[r2SCAN] Co substituting for Al at the Σ3 (112)[1-10] symmetric tilt grain boundary in L12 Al3Sc, substituting on the most compressed Al site, one solute atom per 1.64 nm² (remark: not checked against measurements): ΔE_seg from a substitutional site in bulk Al3Sc (negative = attractive) = -0.21 eV